{"formula": "TiCrIr6", "sg": "#123", "case": "neutral Cr-on-Ti antisite defect (Cr_Ti), 32-atom cell", "xc": "PBEsol", "density of states within about 0.4 eV of the Fermi energy [states/eV per atom]": 0.749, "spin polarization around the Fermi energy [%]": 28.47, "total spin magnetic moment of the cell [μB]": 4.102, "largest on-site spin moment [μB]": 1.486}
{"formula": "Hf3Zn3N", "sg": "Fd-3m", "case": "Ge substituting for Zn (6-fold site), 1 in 12", "xc": "TM", "remark": "doubtful: it includes the strain energy of another functional's geometry", "ΔE_sub [eV]": -0.31}
{"formula": "Hf4SbAs2P", "sg": "#187", "case": "Sn dopant on a Sb site (Sn_Sb), 1 in 4", "xc": "r2SCAN+D3(BJ)+SOC", "density of states within about 0.4 eV of the Fermi energy [states/eV per atom]": 0.293}
{"formula": "Pd3AuBi2Sb6", "sg": "#148", "case": "neutral Bi-on-Au antisite defect (Bi_Au), 48-atom cell", "xc": "PBEsol", "density of states within about 0.4 eV of the Fermi energy [states/eV per atom]": 0.425}
{"formula": "TiPt", "sg": "P4/mmm", "case": "(110) surface, 5.9 Å film", "xc": "HSE06", "calculated band gap E_g [eV]": 0.00}
{"formula": "Mg3Ga2SnO8", "sg": "#8", "case": "Cu dopant on a Mg site (Cu_Mg) (site 1 of 3), 1 in 6", "xc": "HSE06", "calculated largest E_g near the Fermi energy [eV]": 3.166, "calculated highest occupied to lowest unoccupied eigenvalue gap [eV]": 3.166, "total spin magnetic moment of the cell [μB]": 1, "largest on-site spin moment [μB]": 0.790}
{"formula": "V2CS", "sg": "#194", "case": "Zr dopant on a vanadium site (Zr_V), 1 in 16", "xc": "MACE-MPA-0 (machine-learned potential)", "ΔE_sub [eV]": -0.45}
{"formula": "Ti2Se3", "sg": "#163", "case": "neutral Ti vacancy (V_Ti) (site 1 of 3), 40-atom cell", "xc": "GFN1-xTB (tight binding)", "remark": "doubtful: it relaxed to a cell whose proportions differ from the given one's by over 8%", "density of states within about 0.4 eV of the Fermi energy [states/eV per atom]": 2.506}